Simulation summary

crystal & space group & method & average volume per atom [Å³/atom] \\
\hline
monoclinic Cu2SiS3 & Cc & r2SCANh & 17.5 \\